K2Bi(CO3)(PO4) [P21/m]; HSE06 hybrid DFT; calculated energy gap 5.31 eV
TiTaRh2 [P4/mmm]; r2SCAN meta-GGA; calculated energy gap 0.00 eV
CaHf2F11 [Ibam]; r2SCAN meta-GGA; calculated energy gap 0.00 eV
Sr2DySbO6 [P21/c]; r2SCAN meta-GGA (remark: 4f levels left out); calculated energy gap 4.72 eV
CuMnTe4O10 [P42/nbc]; HSE06 hybrid DFT; calculated energy gap 3.33 eV
Hf4InSiC2 [P-6m2]; r2SCAN meta-GGA; calculated energy gap 0.00 eV
SrCaPdCu [Amm2]; r2SCAN meta-GGA; calculated energy gap 0.00 eV
PdRhIrO6 [P-31c]; HSE06 hybrid DFT; calculated energy gap 0.00 eV
usovite-type Ba2CaCuV2F14; HSE06 hybrid DFT; calculated energy gap 3.30 eV
HgMnTiI6 [P312]; HSE06 hybrid DFT; calculated energy gap 0.16 eV
CsN3O4 [Pca21]; HSE06 hybrid DFT; calculated energy gap 4.60 eV
BaIn3 [Cmcm]; r2SCAN meta-GGA; calculated energy gap 0.00 eV